carbon (C) (space group Fd-3m, no. 227), Pb_C | r2SCAN with HSE06 band edges (remark: not converged with the cell's size) | no-phonon line energy for electron trapping by the defect in charge state +1: 4.74 eV | reorganization energy for electron capture by the q = +1 defect: 0.15 eV | average vibrational quantum for electron capture by a centre of charge +1: 143 meV | lower-bound estimate of the Huang–Rhys parameter S for electron trapping in charge state +1: 1.0 | classical NMP barrier (e⁻ capture, initial charge state +1): 35.25 eV | emission bandwidth at 300 K for electron capture by a center of charge +1: 0.35 eV
2H-tungsten diselenide, Bi_Se | DD-RSH-CAM (remark: this method missed its lab check on levels) | no-phonon line energy for electron trapping by the defect in charge state 0: 1.22 eV | reorganization energy for electron capture by the q = 0 defect: 0.10 eV | average vibrational quantum for electron capture by a centre of charge 0: 19 meV | lower-bound estimate of the Huang–Rhys parameter S for electron trapping in charge state 0: 5.0 | classical NMP barrier (e⁻ capture, initial charge state 0): 3.27 eV | Eem (radiative e⁻ capture, initial charge 0): 1.12 eV